DFT results

Formula & Symmetry & Case & Functional & Remark & Result \\
\hline
Ba5Si8O21 & C2/c, #15 & mobile holes (h⁺) & hybrid DFT (HSE06) & The holes are so heavy that they may hop rather than move in bands, which the calculation assumes & thermoelectric power at 600 K and a carrier density of 1e+18 cm⁻³ 771 μV/K; thermoelectric power at 600 K and a carrier density of 1e+19 cm⁻³ 573 μV/K; thermoelectric power at 600 K and a carrier density of 1e+20 cm⁻³ 375 μV/K; thermoelectric power at 600 K and a carrier density of 1e+21 cm⁻³ 185 μV/K \\
Hg4BeSe5 & I-4, #82 & electron carriers & r²SCAN + spin-orbit coupling & The undoped crystal's own electrons and holes change the coefficient by 10 μV/K or more up to 10¹⁸ per cm³ at 600 K and up to 10¹⁹ at 900 K, and the second set's often at heavier doping and lower temperature too. Those values hang on the gap, and on giving electrons and holes the same relaxation time. r2SCAN usually makes a gap too narrow. HSE06 gives these bands a gap of 0.50 eV & thermoelectric power at 600 K and a carrier density of 1e+18 cm⁻³ -101 μV/K; thermoelectric power at 600 K and a carrier density of 1e+19 cm⁻³ -81 μV/K \\
Y2MgSe4 & Fd-3m, #227 & electron carriers & HSE06 + spin-orbit coupling & - & thermoelectric power at 600 K and a carrier density of 1e+18 cm⁻³ -455 μV/K; thermoelectric power at 600 K and a carrier density of 1e+19 cm⁻³ -261 μV/K; thermoelectric power at 600 K and a carrier density of 1e+20 cm⁻³ -101 μV/K \\
Mg3Se2S & Cc, #9 & mobile holes (h⁺) & r²SCAN + spin-orbit coupling & - & thermoelectric power at 600 K and a carrier density of 1e+18 cm⁻³ 733 μV/K; thermoelectric power at 600 K and a carrier density of 1e+19 cm⁻³ 535 μV/K; thermoelectric power at 600 K and a carrier density of 1e+20 cm⁻³ 339 μV/K; thermoelectric power at 600 K and a carrier density of 1e+21 cm⁻³ 154 μV/K \\
Sr2CrO5 & C2/m, #12 & electron carriers & r²SCAN + spin-orbit coupling & The undoped crystal's own electrons and holes change the coefficient by 10 μV/K or more up to 10¹⁸ per cm³ at 600 K and up to 10¹⁹ at 900 K, and the second set's often at heavier doping and lower temperature too. Those values, of which some even have their sign reversed, hang on the gap, and on giving electrons and holes the same relaxation time. r2SCAN usually makes a gap too narrow. HSE06 gives these bands a gap of 2.13 eV; The electrons are so heavy that they may hop rather than move in bands, which the calculation assumes & thermoelectric power at 600 K and a carrier density of 1e+18 cm⁻³ -828 μV/K; thermoelectric power at 600 K and a carrier density of 1e+19 cm⁻³ -654 μV/K; thermoelectric power at 600 K and a carrier density of 1e+20 cm⁻³ -455 μV/K; thermoelectric power at 600 K and a carrier density of 1e+21 cm⁻³ -256 μV/K \\
SrGaAs & Pnma, #62 & mobile holes (h⁺) & r²SCAN + spin-orbit coupling & The undoped crystal's own electrons and holes change the coefficient by 10 μV/K or more up to 10²⁰ per cm³ at 300 K, up to 10²⁰ at 600 K and up to 10²⁰ at 900 K, and the second set's often at heavier doping and lower temperature too. Those values hang on the overlap, and on giving electrons and holes the same relaxation time. r2SCAN can close a real gap. HSE06 gives these bands no gap & thermoelectric power at 600 K and a carrier density of 1e+18 cm⁻³ 22 μV/K; thermoelectric power at 600 K and a carrier density of 1e+19 cm⁻³ 26 μV/K; thermoelectric power at 600 K and a carrier density of 1e+20 cm⁻³ 58 μV/K; thermoelectric power at 600 K and a carrier density of 1e+21 cm⁻³ 30 μV/K \\
CaHPO4·2H2O & Cc & electrons & HSE06 + spin-orbit coupling & - & thermoelectric power at 600 K and a carrier density of 1e+18 cm⁻³ -494 μV/K; thermoelectric power at 600 K and a carrier density of 1e+19 cm⁻³ -299 μV/K; thermoelectric power at 600 K and a carrier density of 1e+20 cm⁻³ -125 μV/K \\
half-Heusler HfIrBi & - & electron carriers & HSE06 + spin-orbit coupling & - & thermoelectric power at 600 K and a carrier density of 1e+18 cm⁻³ -53 μV/K; thermoelectric power at 600 K and a carrier density of 1e+19 cm⁻³ -93 μV/K; thermoelectric power at 600 K and a carrier density of 1e+20 cm⁻³ -55 μV/K \\
sodium cadmium sulfate & C2/c, #15 & electron carriers & HSE06 + spin-orbit coupling & - & thermoelectric power at 600 K and a carrier density of 1e+18 cm⁻³ -509 μV/K; thermoelectric power at 600 K and a carrier density of 1e+19 cm⁻³ -313 μV/K; thermoelectric power at 600 K and a carrier density of 1e+20 cm⁻³ -136 μV/K \\
SrSnTa2O7 & I-4m2, #119 & mobile holes (h⁺) & r²SCAN + spin-orbit coupling & The undoped crystal's own electrons and holes change the coefficient by 10 μV/K or more up to 10¹⁸ per cm³ at 600 K and up to 10¹⁹ at 900 K, and the second set's often at heavier doping and lower temperature too. Those values, of which some even have their sign reversed, hang on the gap, and on giving electrons and holes the same relaxation time. r2SCAN usually makes a gap too narrow. HSE06 gives these bands a gap of 1.33 eV & thermoelectric power at 600 K and a carrier density of 1e+18 cm⁻³ 578 μV/K; thermoelectric power at 600 K and a carrier density of 1e+19 cm⁻³ 407 μV/K; thermoelectric power at 600 K and a carrier density of 1e+20 cm⁻³ 209 μV/K; thermoelectric power at 600 K and a carrier density of 1e+21 cm⁻³ 44 μV/K \\
BiSc3S6 & P2_1/m, #11 & mobile holes (h⁺) & HSE06 + spin-orbit coupling & - & thermoelectric power at 600 K and a carrier density of 1e+18 cm⁻³ 614 μV/K; thermoelectric power at 600 K and a carrier density of 1e+19 cm⁻³ 416 μV/K; thermoelectric power at 600 K and a carrier density of 1e+20 cm⁻³ 224 μV/K; thermoelectric power at 600 K and a carrier density of 1e+21 cm⁻³ 74 μV/K \\
C12H8FeN10 & C2/m, #12 & mobile holes (h⁺) & HSE06 + spin-orbit coupling & - & thermoelectric power at 600 K and a carrier density of 1e+18 cm⁻³ 766 μV/K; thermoelectric power at 600 K and a carrier density of 1e+19 cm⁻³ 568 μV/K; thermoelectric power at 600 K and a carrier density of 1e+20 cm⁻³ 368 μV/K; thermoelectric power at 600 K and a carrier density of 1e+21 cm⁻³ 162 μV/K \\
delafossite YCuO2 & R-3m, #166 & electron carriers & r²SCAN + spin-orbit coupling & - & thermoelectric power at 600 K and a carrier density of 1e+18 cm⁻³ -654 μV/K; thermoelectric power at 600 K and a carrier density of 1e+19 cm⁻³ -456 μV/K; thermoelectric power at 600 K and a carrier density of 1e+20 cm⁻³ -264 μV/K; thermoelectric power at 600 K and a carrier density of 1e+21 cm⁻³ -108 μV/K \\
CaGa2As2O7 & R32, #155 & electron carriers & HSE06 + spin-orbit coupling & - & thermoelectric power at 600 K and a carrier density of 1e+18 cm⁻³ -712 μV/K; thermoelectric power at 600 K and a carrier density of 1e+19 cm⁻³ -514 μV/K; thermoelectric power at 600 K and a carrier density of 1e+20 cm⁻³ -316 μV/K; thermoelectric power at 600 K and a carrier density of 1e+21 cm⁻³ -119 μV/K \\
CaZrGeO5 & P-1, #2 & mobile holes (h⁺) & r²SCAN + spin-orbit coupling & - & thermoelectric power at 600 K and a carrier density of 1e+18 cm⁻³ 791 μV/K; thermoelectric power at 600 K and a carrier density of 1e+19 cm⁻³ 593 μV/K; thermoelectric power at 600 K and a carrier density of 1e+20 cm⁻³ 394 μV/K; thermoelectric power at 600 K and a carrier density of 1e+21 cm⁻³ 195 μV/K \\
MgGa2SiAs4 & I-42m, #121 & mobile holes (h⁺) & r²SCAN + spin-orbit coupling & - & thermoelectric power at 600 K and a carrier density of 1e+18 cm⁻³ 589 μV/K; thermoelectric power at 600 K and a carrier density of 1e+19 cm⁻³ 394 μV/K; thermoelectric power at 600 K and a carrier density of 1e+20 cm⁻³ 217 μV/K; thermoelectric power at 600 K and a carrier density of 1e+21 cm⁻³ 94 μV/K \\